wurtzite GaN (space group No. 186), Ca_Ga–Mn_Ga center, defect charge -1, total spin 2, approximate point group Cs | DD-PBE0 on HSE06 geometries | total calcium spin population: 0.00 electrons | total gallium spin population: 0.11 electrons | total manganese spin population: 3.73 electrons | total nitrogen spin population: 0.15 electrons